Simulation summary

[PBEsol] monoclinic Zn2CdMgO4 (#8), -3% strain applied along the [010] axis: a-axis length = 12.26 Å, cell parameter along the b axis = 3.226 Å, lattice constant c = 5.859 Å, density = 5.393 g cm⁻³, ⟨dNN⟩ = 1.989 Å, shortest center-to-vertex distance in the Zn coordination polyhedron = 1.948 Å
[PBE] tetragonal Bi4MoFeCa2 (#115), P = 3 GPa: a-axis length = 4.368 Å, lattice constant c = 10.53 Å, density = 8.827 g cm⁻³, ⟨dNN⟩ = 2.976 Å, shortest center-to-vertex distance in the Mo coordination polyhedron = 2.793 Å, maximum distance from Mo to its first-shell neighbors = 3.089 Å
[PBE] LaVRe2Si (C2/m): a-axis length = 22.58 Å, cell parameter along the b axis = 4.165 Å, lattice constant c = 4.155 Å, β (conventional cell) = 100.6 degrees
[r2SCAN] K2PbCuCl6 (Fm-3m): a-axis length = 10.32 Å, density = 3.391 g cm⁻³, ⟨dNN⟩ = 2.699 Å, shortest center-to-vertex distance in the Cu coordination polyhedron = 2.421 Å, maximum distance from Cu to its first-shell neighbors = 2.421 Å